Task: estimate the rev-vdW-DF2 result for Ru(CH3)Cp adsorbed on Ru(0001).
Answer: Bader charge on the adsorbate (net) -0.42 e, adsorption-induced work function change at a coverage of one adsorbate per 1.02 nm² -0.97 eV and largest harmonic frequency of the adsorbed species 3090 cm-1

Task: estimate the r²SCAN+rVV10 result for AlMe2Cl adsorbed on β-Si3N4(10-10) with 4.5 NH2 and 4.5 NH per nm² (undissociated, 0.76 molecules/nm²).
Answer: Bader charge on the adsorbate (net, positive for electron loss) -0.01 e and adsorption-induced vacuum level shift 0.56 eV

Task: estimate the transition-state theory on PBE0-D3(BJ) on r²SCAN+rVV10 geometries result for one NH3 molecule in fluorosilicate glass (SiOF) with 7% F (modelled as Si36F8O68) (remark: not checked against measurements; the glass is a bond-switching model; uncertain by an order of magnitude or more; a real film may be far more permeable; in some cells a lower path may be missing).
Answer: common logarithm of the infinite-dilution permeability in mol m⁻¹ s⁻¹ Pa⁻¹ at T = 200 °C (median of 5 supercells) -19.9, common logarithm of the infinite-dilution permeability in mol m⁻¹ s⁻¹ Pa⁻¹ at T = 400 °C (median of 5 supercells) -18.6 and common logarithm of the infinite-dilution permeability in mol m⁻¹ s⁻¹ Pa⁻¹ at T = 900 °C (median of 5 supercells) -17.2

Q: What does r²SCAN give for W at the Σ3 (111)[1-10] symmetric tilt grain boundary in bcc Mo (substituting on the most open Mo site, one solute atom per 0.69 nm²) (remark: this method missed its lab check)?
A: The segregation energy ΔE_seg from a bulk Mo substitutional site (negative if bound) is 0.12 eV.

Q: What does r²SCAN on r²SCAN+rVV10 geometries give for an N atom (in C8H14HfNO; bonded to 2 C and Hf) of the adsorbed product of the step O-Hf(C5H5)(NMe2)2* + MeOH → O-Hf(C5H5)(NMe2)(OMe)* + HNMe2 (earlier: HfCp(NMe2)3 binds at O-H and loses NMe2 as HNMe2) on silanol-terminated SiO₂ (α-cristobalite, (101) face) with 4.9 single ≡Si–OH sites per nm² (at a coverage of 0.61/nm²) (remark: the product may have lower forms)?
A: The ground-state partial charge on N from Bader analysis is -1.29 e, the Bader atomic charge q(N) in the core-hole final state, hole charge counted is -1.20 e and the Bader electrons gained by the adsorbate upon core-hole creation (overestimates the charge transfer) is 0.10.

Q: What does rev-vdW-DF2//r²SCAN+rVV10 give for methoxo(methyl)bis(methylcyclopentadienyl)hafnium adsorbed on a full inhibitor layer of acetylacetone (enol) (bound by Hacac → C5H7O2* + ½ H2; 2.7 per nm²) on bare W(110) surface (lateral cell area: 1.48 nm²) (remark: not checked against measurements)?
A: The molecular ΔE_ads (negative for binding) is -0.68 eV.

Task: estimate the a collision-limit estimate on CCSD(T)//PBE0-D3(BJ) result for the gas-phase reaction InH3 → InH2 + H (remark: not checked against measurements).
Answer: common logarithm of an upper bound on the high-pressure-limit rate constant in s⁻¹ at 200 °C -16.4, common logarithm of an upper bound on the high-pressure-limit rate constant in s⁻¹ at 300 °C -10.6 and common logarithm of an upper bound on the high-pressure-limit rate constant in s⁻¹ at 400 °C -6.5

Q: What does r²SCAN give for an O atom (bonded to 1 In, 1 Ga and 2 Zn; to 1 In, 1 Ga and 1 Zn without the defect; 3.96 Å from the defect) at interstitial H (charge -1; as H on metal; nearest metals Zn at 1.7 Å, Zn at 1.9 Å, In at 2.2 Å, Ga at 2.7 Å and Ga at 3.1 Å) in amorphous InGaZnO4 (cooled at 3 K/ps) (remark: such values missed their lab check; a learned potential made the glass; usually not the lowest form at this charge; includes a lasting rearrangement of the glass)?
A: The C_Q(¹⁷O) is -2.73 MHz and the η_Q is 0.82.

Q: What does rev-vdW-DF2//r²SCAN+rVV10 give for SiMe3Cl adsorbed on chlorinated rutile TiO2(110), with 2.6 terminal Cl and 2.6 bridging Cl per nm² (undissociated, 0.87 molecules/nm²) (remark: not checked against measurements; depends on the slab's thickness)?
A: The binding energy to the surface (negative if bound) is -0.69 eV.

Q: What does r²SCAN give for fluorine in an interstitial position (Fᵢ) in cubic AlCo [Pm3̄m, no. 221] (most stable position, F coordination: 2 Al + 2 Co) (remark: run without spin, though r2SCAN would give the crystal moments)?
A: The smallest ħω of the three localized F modes in a rigid host lattice is 36 meV, the ħω_2 of F in the frozen host (ω_1 ≤ ω_2 ≤ ω_3) is 42 meV and the vibrational quantum hν of F in a rigid host (stiffest of three modes) is 73 meV.

Q: What does CCSD(T)//ωB97X-D3(BJ) give for the gas-phase electron-impact dissociative ionization Ge(O)H + e⁻ → O⁺ + GeH + 2e⁻ (remark: not checked against measurements)?
A: The thermochemical threshold at 0 K is 18.07 eV.

Task: estimate the CCSD(T)//PBE0-D3(BJ) result for the gas-phase reaction AlMe2 → AlMe + Me (remark: not checked against measurements).
Answer: bond dissociation enthalpy at 298 K 177.5 kJ/mol